Simulation summary

We ran r2SCAN+U+rVV10 on TmCrCl6 (C2) and found that its Cr–Cl nearest-neighbor distance is 2.36 Å and its Tm–Cl nearest-neighbor distance is 2.58 Å. We ran r²SCAN on monoclinic Yb5O4(SeO3)2Cl3 (No. 12) and found that its Se–O nearest-neighbor distance is 1.65 Å, its Yb–O nearest-neighbor distance is 2.15 Å and its Yb–Cl nearest-neighbor distance is 2.77 Å. When monoclinic cesium aluminum antimonide Cs6AlSb3 (No. 11) is calculated with r2SCAN+rVV10, the Al–Sb nearest-neighbor distance is 2.62 Å, the nearest-neighbour spacing d(Cs–Cs) is 3.77 Å and the Cs–Sb nearest-neighbor distance is 3.79 Å. When monoclinic GdUIr2 intermetallic (No. 11) is calculated with r²SCAN, the U–Ir nearest-neighbor distance is 2.73 Å and the Gd–Ir nearest-neighbor distance is 2.95 Å.